{"formula": "reaction CCHC* → CHC* + C* on Ru(0001) precovered with 3.9 CO per nm²", "case": "1.02 nm² cell", "xc": "RPBE//rev-vdW-DF2", "activation barrier from the adsorbed reactant [eV]": 0.94, "reverse activation barrier from the separately adsorbed products [eV]": 1.01, "energy of the transition state less that on the clean surface, both relative to the gas [eV]": 0.32}